Computed values

Within r2SCAN meta-GGA, Ga4Al4AsPSb6 (Cm) (at 6 GPa) is found to have a density of electronic states g(E) within roughly 0.4 eV on either side of the Fermi level of 0.037 states/eV per atom. Zn6NbZr (No. 38) was studied in r2SCAN meta-GGA, where its density of electronic states g(E) within roughly 0.4 eV on either side of the Fermi level equals 0.481 states/eV per atom and its energy relative to the P4/mmm ordering equals 0.979 meV atom⁻¹. V2O5 (vanadium pentoxide) (No. 51) (using the Ta2O5 cell parameters) was studied in WC, where its density of electronic states g(E) within roughly 0.4 eV on either side of the Fermi level equals 0.265 states/eV per atom. Within DFT (PBEsol), Au3Ba2P3 (No. 71) is found to have a density of electronic states g(E) within roughly 0.4 eV on either side of the Fermi level of 0.398 states/eV per atom. Within DFT-LDA, HfPt4Se7Te3 (P3m1) (on the lattice of HfSn4Se7Te3) is found to have a density of electronic states g(E) within roughly 0.4 eV on either side of the Fermi level of 0.291 states/eV per atom. Within DFT-LDA, Al3P2As (C2/m) (C2/m order) is found to have a density of electronic states g(E) within roughly 0.4 eV on either side of the Fermi level of 0.338 states/eV per atom. Within r2SCAN meta-GGA, Ag2InSeS2 (Cc) is found to have a density of electronic states g(E) within roughly 0.4 eV on either side of the Fermi level of 0.481 states/eV per atom. CoIn2 (Fddd) (at 10 GPa) was studied in r2SCAN meta-GGA, where its density of electronic states g(E) within roughly 0.4 eV on either side of the Fermi level equals 0.804 states/eV per atom. Ti2NbCr3N6 (No. 156) was studied in TASK, where its density of electronic states g(E) within roughly 0.4 eV on either side of the Fermi level equals 0.283 states/eV per atom, its spin polarisation near the Fermi level equals -10.63 % and its largest local magnetic moment (spin contribution) equals 2.932 μ_B. Nb2TiScSi2 (No. 46) was studied in HSEsol, where its density of electronic states g(E) within roughly 0.4 eV on either side of the Fermi level equals 0.527 states/eV per atom. WTiS2Se2 (No. 164) (+1% biaxial (0001) strain at constant perpendicular cell length) was studied in r²SCAN+D3(BJ), where its density of electronic states g(E) within roughly 0.4 eV on either side of the Fermi level equals 0.264 states/eV per atom, its total energy per atom referenced to zero strain equals 2.905 meV atom⁻¹ and its direction-averaged in-plane stress σip (positive for tension) equals 2.292 GPa. Sc2La8Sb2SeS3 (No. 12) (using the La8Al2Sb2SeS3 cell parameters) was studied in HISS, where its density of electronic states g(E) within roughly 0.4 eV on either side of the Fermi level equals 0.577 states/eV per atom. Within r²SCAN+D3(BJ), SbTeSe4 (No. 15) ((001) biaxial strain, ε = +1.5%) is found to have a density of electronic states g(E) within roughly 0.4 eV on either side of the Fermi level of 0.366 states/eV per atom, a total energy per atom referenced to zero strain of 3.294 meV atom⁻¹ and a direction-averaged in-plane stress σip (positive for tension) of 1.280 GPa. Ir6HfGe6 (No. 191) was studied in HSE06 hybrid DFT, where its density of electronic states g(E) within roughly 0.4 eV on either side of the Fermi level equals 0.183 states/eV per atom. Within MS1, Ni2Cr (No. 69) is found to have a density of electronic states g(E) within roughly 0.4 eV on either side of the Fermi level of 0.719 states/eV per atom, a spin polarisation near the Fermi level of -1.83 % and a largest local magnetic moment (spin contribution) of 2.243 μ_B. Within DFT (PBEsol), Na2CoSe2 (Ibam) (spins up-up-down) is found to have a density of electronic states g(E) within roughly 0.4 eV on either side of the Fermi level of 0.664 states/eV per atom, a spin polarisation near the Fermi level of -15.08 %, a largest local magnetic moment (spin contribution) of 2.032 μ_B and an E − E(parallel-spin start) of -17.41 meV per Co atom. FePt5 (P4/mmm) (spins up-up-down) was studied in AM05, where its density of electronic states g(E) within roughly 0.4 eV on either side of the Fermi level equals 1.311 states/eV per atom, its spin polarisation near the Fermi level equals 1.30 %, its largest local magnetic moment (spin contribution) equals 2.926 μ_B and its total energy with respect to the ferromagnetically initialised state equals 91.78 meV per Fe atom. Within HSE06 hybrid DFT, AlPt12Fe3 (No. 123) is found to have a density of electronic states g(E) within roughly 0.4 eV on either side of the Fermi level of 0.419 states/eV per atom, a spin polarisation near the Fermi level of -4.67 % and a largest local magnetic moment (spin contribution) of 3.900 μ_B. Within r2SCAN meta-GGA, SrLa2Al2Ge4 (P1) (Cm order) is found to have a density of electronic states g(E) within roughly 0.4 eV on either side of the Fermi level of 0.430 states/eV per atom. AlV2TiC2 (No. 194) was studied in DFT (PBEsol), where its density of electronic states g(E) within roughly 0.4 eV on either side of the Fermi level equals 0.442 states/eV per atom, its Voigt–Reuss–Hill shear modulus equals 144.5 GPa, its isotropic Young's modulus in the Voigt–Reuss–Hill (VRH) scheme equals 349.2 GPa, its c11 equals 378.4 GPa, its c12 equals 103.1 GPa and its c13 equals 119.5 GPa. Sn3Cu5Ni4 (No. 156) ((11-20) biaxial strain, ε = +1%) was studied in DFT (PBEsol), where its density of electronic states g(E) within roughly 0.4 eV on either side of the Fermi level equals 0.473 states/eV per atom, its total energy per atom referenced to zero strain equals 1.889 meV atom⁻¹ and its direction-averaged in-plane stress σip (positive for tension) equals 2.273 GPa. Within TM, Pb4Pt4PdNi3 (No. 107) ((100) biaxial strain, ε = +1.5%) is found to have a density of electronic states g(E) within roughly 0.4 eV on either side of the Fermi level of 0.790 states/eV per atom. Within rev-vdW-DF2, ReWSe4 (P-3m1) (at 6 GPa) is found to have a density of electronic states g(E) within roughly 0.4 eV on either side of the Fermi level of 0.506 states/eV per atom. SrCa3MgIn3 (R-3m) (R-3m order with 25% unlike pairs) was studied in HSE03, where its density of electronic states g(E) within roughly 0.4 eV on either side of the Fermi level equals 0.455 states/eV per atom. Within HSE06 hybrid DFT, ordered Rh5Sn0.5Ge2.5 (No. 6) (+3% biaxial (001) strain at constant perpendicular cell length) is found to have a density of electronic states g(E) within roughly 0.4 eV on either side of the Fermi level of 0.399 states/eV per atom. W3TaSSe7 (No. 156) (uniaxial [11-20] strain of -1%) was studied in rev-vdW-DF2, where its density of electronic states g(E) within roughly 0.4 eV on either side of the Fermi level equals 0.226 states/eV per atom, its total energy per atom referenced to zero strain equals 1.256 meV atom⁻¹ and its longitudinal stress in uniaxial tension (+) or compression (−) equals -1.784 GPa. HfZrPt12In2 (I4/mmm) was studied in WC, where its density of electronic states g(E) within roughly 0.4 eV on either side of the Fermi level equals 0.490 states/eV per atom. AgGdMg2 (No. 139) was studied in TASK, where its density of electronic states g(E) within roughly 0.4 eV on either side of the Fermi level equals 0.361 states/eV per atom and its largest local magnetic moment (spin contribution) equals 7.181 μ_B. PbTiScN (No. 187) was studied in r²SCAN+SOC, where its density of electronic states g(E) within roughly 0.4 eV on either side of the Fermi level equals 0.539 states/eV per atom and its energy relative to the P-3m1 ordering with 0% unlike pairs equals 15.57 meV atom⁻¹. ZnCu2MgO4 (No. 25) (Pmm2 chemical order, 100% hetero-pairs) was studied in r²SCAN-L, where its density of electronic states g(E) within roughly 0.4 eV on either side of the Fermi level equals 0.300 states/eV per atom. Within DFT (PBEsol), In2Pt3 (No. 194) (uniaxial [1-100] strain of -1%) (remark: doubtful) is found to have a density of electronic states g(E) within roughly 0.4 eV on either side of the Fermi level of 0.213 states/eV per atom. Within r2SCAN meta-GGA, Sn3Ag3Y3SrBa2 (No. 44) ((100) biaxial strain, ε = +2%) is found to have a density of electronic states g(E) within roughly 0.4 eV on either side of the Fermi level of 0.518 states/eV per atom, a total energy per atom referenced to zero strain of 4.453 meV atom⁻¹ and a direction-averaged in-plane stress σip (positive for tension) of 1.199 GPa.